First-principles data

* PbHg5S2Se4 in Cm: MACE-MPA-0 (machine-learned potential) formation energy per atom -0.21 eV per atom
* Y2PCl3 in P4/mmm: LDA (remark: doubtful: it includes the strain energy of another functional's geometry) formation energy per atom -1.95 eV per atom
* GaSc4N5 in I4/m: PET-OMat-S (machine-learned potential) formation energy per atom -1.55 eV per atom
* ordered PtGe0.5Si0.5 in Pmc21: PET-OMat-S (machine-learned potential) formation energy per atom -0.55 eV per atom